Calculated properties

## orthorhombic RhSn (space group Pnma), (001) face
r2SCAN results
WF: 4.26 eV

## trigonal Co₅Te₈ (space group P3̄m1), (0001) face
r2SCAN results
WF: 4.55 eV